First-principles data

Q: What does MACE-MPA-0 (machine-learned potential) give for ZrAuGaSn [P1̄]?
A: The volume is 19.7 Å³/atom.